Relaxed structures from a DFT study of the etch step (*Br)3(*O)2(*OH)2La → the surface without it + LaBr3(g) (LaBr3 leaving; once the site has reacted with 3 HBr) on bare hexagonal La2O3(0001)

They can include metastable forms and reference structures, such as a clean host or a free molecule. Learned potentials proposed many of the starting structures, and made any amorphous part.

A slab (3 H, 35 La and 54 O atoms), relaxed in r2SCAN+rVV10 with the first 45 atoms held:
92
Lattice="11.7859 0 0 -5.893 10.2069 0 0 0 27.5" pbc="T T F"
O 1.963 1.134 6
O 5.892 1.134 6
O 9.82 1.134 6
O -0.001 4.536 6
O 3.927 4.536 6
O 7.856 4.536 6
O -1.966 7.938 6
O 1.963 7.938 6
O 5.892 7.938 6
La -0.001 2.267 6.603
La 3.928 2.267 6.603
La 7.856 2.267 6.603
La -1.965 5.67 6.603
La 1.963 5.67 6.603
La 5.892 5.67 6.603
La -3.93 9.072 6.603
La -0.001 9.072 6.603
La 3.928 9.072 6.603
O 3.926 0 8.106
O 7.855 0 8.106
O 11.784 0 8.106
O 1.962 3.402 8.106
O 5.891 3.402 8.106
O 9.82 3.402 8.106
O -0.002 6.805 8.106
O 3.926 6.805 8.106
O 7.855 6.805 8.106
La 1.96 1.131 9.585
La 5.888 1.131 9.585
La 9.817 1.131 9.585
La -0.005 4.533 9.585
La 3.924 4.533 9.585
La 7.853 4.533 9.585
La -1.969 7.936 9.585
La 1.96 7.936 9.585
La 5.888 7.936 9.585
O -0.004 2.265 10.241
O 3.924 2.265 10.241
O 7.853 2.265 10.241
O -1.968 5.668 10.241
O 1.96 5.668 10.241
O 5.889 5.668 10.241
O -3.933 9.07 10.241
O -0.004 9.07 10.241
O 3.924 9.07 10.241
O 5.928 1.149 11.999
O 3.92 4.52 12.044
O 7.799 4.556 11.963
O 1.958 7.893 12.015
O 5.904 7.907 11.981
O -1.985 7.96 12.034
O 1.96 1.13 12.099
O 9.822 1.175 12.079
O 0.019 4.507 12.149
La 3.977 2.215 12.716
La 7.863 2.326 12.682
La -2.028 5.671 12.679
La 1.982 5.683 12.662
La 5.889 5.68 12.671
La -3.968 9.057 12.73
La 0.004 9.081 12.66
La 3.93 9.062 12.655
La 0.001 2.216 12.799
O 9.505 3.644 14.096
O 7.837 6.816 14.133
O 5.657 9.917 14.073
O 2.216 3.507 14.186
O 3.959 6.833 14.24
O -1.574 10.132 14.197
O 5.817 3.366 14.253
O -0.02 6.855 14.27
O 2.009 10.176 14.264
H 1.706 2.922 14.796
O -0.026 2.48 15.415
La 9.877 1.095 15.595
La 5.841 7.985 15.645
La 6.017 1.086 15.7
La 4.017 4.641 15.747
La 7.897 4.555 15.717
La -0.05 4.739 15.656
La -1.821 8.032 15.663
La 2.025 7.979 15.745
H -3.938 10.095 16.175
O 7.965 2.257 16.279
O 2.002 5.695 16.313
O 5.918 5.74 16.309
O -3.888 9.136 16.259
O -1.97 5.771 16.364
O 3.956 9.101 16.419
O 0.084 9.069 16.453
O 4.288 2.459 16.786
H 3.691 2.093 17.445

A slab (3 H, 35 La and 54 O atoms), relaxed in r2SCAN+rVV10 with the first 45 atoms held:
92
Lattice="11.7859 0 0 -5.893 10.2069 0 0 0 27.5" pbc="T T F"
O 1.963 1.134 6
O 5.891 1.134 6
O 9.82 1.134 6
O -0.001 4.536 6
O 3.927 4.536 6
O 7.856 4.536 6
O -1.966 7.938 6
O 1.963 7.938 6
O 5.891 7.938 6
La -0.001 2.267 6.603
La 3.928 2.267 6.603
La 7.856 2.267 6.603
La -1.965 5.67 6.603
La 1.963 5.67 6.603
La 5.892 5.67 6.603
La -3.93 9.072 6.603
La -0.001 9.072 6.603
La 3.928 9.072 6.603
O 3.926 0 8.106
O 7.855 0 8.106
O 11.784 0 8.106
O 1.962 3.402 8.106
O 5.891 3.402 8.106
O 9.819 3.402 8.106
O -0.002 6.805 8.106
O 3.926 6.805 8.106
O 7.855 6.805 8.106
La 1.96 1.131 9.585
La 5.888 1.131 9.585
La 9.817 1.131 9.585
La -0.005 4.533 9.585
La 3.924 4.533 9.585
La 7.853 4.533 9.585
La -1.969 7.936 9.585
La 1.96 7.936 9.585
La 5.888 7.936 9.585
O -0.004 2.265 10.241
O 3.924 2.265 10.241
O 7.853 2.265 10.241
O -1.968 5.668 10.241
O 1.96 5.668 10.241
O 5.889 5.668 10.241
O -3.933 9.07 10.241
O -0.004 9.07 10.241
O 3.924 9.07 10.241
O 9.773 1.167 12.003
O 0.027 4.521 12.022
O 7.863 4.459 11.974
O 3.901 4.551 12.034
O 1.952 7.896 12.03
O 5.933 7.945 12.044
O 1.976 1.133 12.076
O 5.9 1.162 12.056
O -2.013 7.98 12.083
La -0.028 2.225 12.722
La 3.936 2.301 12.694
La 7.865 2.27 12.69
La -1.981 5.653 12.681
La 1.934 5.665 12.672
La 5.938 5.665 12.671
La 0.019 9.048 12.66
La 3.936 9.081 12.672
La -3.971 9.099 12.781
O 1.951 3.414 14.051
O 7.878 6.402 14.117
O 5.532 10.17 14.074
O 4.207 0.138 14.194
O -1.863 3.486 14.192
O -0.113 6.914 14.174
O 1.892 10.046 14.225
O 5.807 3.535 14.26
O 4.154 6.849 14.265
H 2.023 4.004 14.828
H -2.485 10.193 14.762
O -3.713 8.977 15.352
La 5.936 8.038 15.617
La 7.9 4.572 15.73
La -1.8 7.819 15.7
La 2.04 7.916 15.652
La 6.059 1.028 15.776
La 9.932 1.072 15.77
La 4.234 4.687 15.771
La -0.176 4.425 15.861
O 2.035 5.481 15.908
O 7.895 2.24 16.168
O 0.116 9.015 16.433
O 3.944 8.984 16.413
O -1.995 5.686 16.507
O 6.024 5.817 16.479
O -0.381 2.443 16.631
O 4.243 2.411 16.659
H 3.427 2.033 17.005

A slab (3 H, 35 La and 54 O atoms), relaxed in r2SCAN+rVV10 with the first 45 atoms held:
92
Lattice="11.7859 0 0 -5.893 10.2069 0 0 0 27.5" pbc="T T F"
O 1.963 1.134 6
O 5.891 1.134 6
O 9.82 1.134 6
O -0.001 4.536 6
O 3.927 4.536 6
O 7.856 4.536 6
O -1.966 7.938 6
O 1.963 7.938 6
O 5.891 7.938 6
La -0.001 2.267 6.603
La 3.928 2.267 6.603
La 7.856 2.267 6.603
La -1.965 5.67 6.603
La 1.963 5.67 6.603
La 5.892 5.67 6.603
La -3.93 9.072 6.603
La -0.001 9.072 6.603
La 3.928 9.072 6.603
O 3.926 0 8.106
O 7.855 0 8.106
O 11.784 0 8.106
O 1.962 3.402 8.106
O 5.891 3.402 8.106
O 9.819 3.402 8.106
O -0.002 6.805 8.106
O 3.926 6.805 8.106
O 7.855 6.805 8.106
La 1.96 1.131 9.585
La 5.888 1.131 9.585
La 9.817 1.131 9.585
La -0.005 4.533 9.585
La 3.924 4.533 9.585
La 7.853 4.533 9.585
La -1.969 7.936 9.585
La 1.96 7.936 9.585
La 5.888 7.936 9.585
O -0.004 2.265 10.241
O 3.924 2.265 10.241
O 7.853 2.265 10.241
O -1.968 5.668 10.241
O 1.96 5.668 10.241
O 5.889 5.668 10.241
O -3.933 9.07 10.241
O -0.004 9.07 10.241
O 3.924 9.07 10.241
O 7.81 4.509 11.921
O 5.896 1.12 12.032
O 9.815 1.17 12.026
O 3.918 4.546 12.032
O 1.92 7.912 12.016
O 5.921 7.914 12.026
O 1.97 1.137 12.118
O 0.04 4.497 12.124
O -1.978 7.992 12.124
La 3.968 2.29 12.688
La 7.873 2.305 12.677
La -2.033 5.631 12.683
La 1.971 5.688 12.665
La 5.932 5.665 12.677
La 0.019 9.069 12.665
La 3.926 9.071 12.653
La -0.023 2.212 12.791
La -3.989 9.081 12.792
O 5.576 10.023 14.027
O 9.54 3.561 14.071
O 7.855 6.482 14.071
O 4.21 0.16 14.21
O 2.244 3.566 14.21
O 5.881 3.395 14.277
O -0.007 6.8 14.268
O 3.96 6.859 14.262
O 2.029 10.206 14.262
H 3.421 0.041 14.792
H 1.747 2.942 14.792
O 0.039 2.505 15.446
O -3.703 8.987 15.447
La 9.952 1.129 15.611
La 5.954 8.053 15.612
La 7.908 4.565 15.707
La 0.035 4.725 15.712
La -1.783 7.874 15.712
La 6.118 1.161 15.774
La 4.064 4.717 15.775
La 2.104 8.019 15.763
O 8.011 2.258 16.347
O 5.962 5.808 16.347
O -1.928 5.691 16.449
O 2.051 5.746 16.376
O 0.109 9.11 16.376
O 4.036 9.134 16.434
O 4.3 2.481 16.75
H 3.59 2.07 17.253

A molecule (3 Br and 1 La atoms), relaxed in r2SCAN+rVV10:
4
pbc="F F F"
La 0.273 -0.306 -0.183
Br -2.196 -1.173 -0.947
Br 0.809 -0.53 2.48
Br 1.113 2.009 -1.349
